Calculated properties

r2SCAN meta-GGA run on V-Ru-Ir compound VRu₂Ir (P1, No. 1) finished: atomic volume = 13.6 Å^3/atom
r2SCAN meta-GGA run on Ce-Cu-Ga compound CeCuGa₃ (I4mm, No. 107) finished: E_form = -0.57 eV atom⁻¹
r2SCAN meta-GGA run on Fe-Co-Ir compound FeCo₂Ir (P4/mmm, No. 123) finished: density of states at the Fermi energy = 0.66 per eV per atom
r2SCAN meta-GGA run on Hf-Fe-Cu compound Hf₄FeCu (P4/mmm, No. 123) finished: 11 component of the elastic stiffness tensor in Voigt notation = 217 GPa, 12 component of the elastic stiffness tensor in Voigt notation = 69.9 GPa, 13 component of the elastic stiffness tensor in Voigt notation = 88.9 GPa, 33 component of the elastic stiffness tensor in Voigt notation = 186 GPa, 44 component of the elastic stiffness tensor in Voigt notation = 50.3 GPa, 66 component of the elastic stiffness tensor in Voigt notation = 49.9 GPa
r²SCAN+U+rVV10 run on vanadium fluoride VF₄ (I4/mmm, No. 139) finished: in-plane (ab) hole effective mass = 3.6 m0
r2SCAN meta-GGA run on Cu-Au-Al compound Cu₅Au₅Al₂ (C2/m, No. 12) finished: reflectance at a wavelength of 450 nm = 52 %, reflectance at a wavelength of 550 nm = 57 %, reflectance at a wavelength of 633 nm = 79 %, reflectance at a wavelength of 650 nm = 82 %
r2SCAN meta-GGA run on cerium rhodium silicide CeRh₂Si (Cmcm, No. 63) finished: density of states at the Fermi energy = 0.98 per eV per atom
r2SCAN meta-GGA run on NbV3Ru2 (Cmmm) finished: Vzz(Nb) = -4.99 ×10²¹ V/m², electric field gradient asymmetry η at the niobium nucleus = 0.55, Nb NQCC (absolute value) = 38.6 MHz, highest Nb NQR frequency = 6.27 MHz, Vzz(Ru) = 4.23 ×10²¹ V/m², electric field gradient asymmetry η at the ruthenium nucleus = 0.17
r²SCAN+rVV10 run on Fr₂GeS₄ (C2/m, No. 12) finished: mean Bader basin volume V_Bader of Fr = 42.9 Å3, mean Bader basin volume V_Bader of Ge = 13.3 Å3, mean Bader basin volume V_Bader of S = 32.5 Å3
r2SCAN meta-GGA run on potassium beryllium fluoride KBe₂F₅ (C2, No. 5) finished: formation energy relative to the convex hull = 0.0 meV atom⁻¹, E_coh = 5.04 eV atom⁻¹, D_calc = 2.44 g/cc
r²SCAN+rVV10 run on gold tin selenide AuSnSe (Pnma, No. 62) finished: atomic volume = 24.1 Å^3/atom
r2SCAN meta-GGA run on Hf2InGa (P4/mmm) finished: calculated band gap Eg = 0.00 eV
r2SCAN meta-GGA run on Sr3Pt3Ga2 (Pnma) finished: PDOS(EF) of strontium 4d orbitals per eV per atom of Sr = 0.24, PDOS(EF) of platinum 5d orbitals per eV per atom of Pt = 0.11, PDOS(EF) of gallium 4s orbitals per eV per atom of Ga = 0.030, PDOS(EF) of gallium 4p orbitals per eV per atom of Ga = 0.33
r2SCAN meta-GGA run on pyrite-type NiAs₂ finished: imaginary part of the interband dielectric function at 0.5 eV = 11, imaginary part of the interband dielectric function at 0.75 eV = 25, imaginary part of the interband dielectric function at 1 eV = 26, imaginary part of the interband dielectric function at 1.25 eV = 31, imaginary part of the interband dielectric function at 1.5 eV = 41, imaginary part of the interband dielectric function at 2 eV = 38
HSE06 hybrid DFT run on strontium calcium cobalt nitride SrCa₄Co₂N₄ (P4/ncc, No. 130) finished: calculated band gap Eg = 1.71 eV
r2SCAN meta-GGA run on ScFeB4 (Pbam) finished: density of states at the Fermi energy = 0.25 per eV per atom